Computed values

formula  space group  theory  rigidity modulus [GPa]  E-modulus [GPa]
chalcopyrite TlCuSe2  -  r2SCAN+rVV10  19  52
Mo2IrB2  Pnnm, No. 58  r²SCAN  156  405
Ni20Sn3B6  Fm-3m, No. 225  r²SCAN  81  218
HgZn3Te4  Pmn21  r2SCAN+rVV10  21  56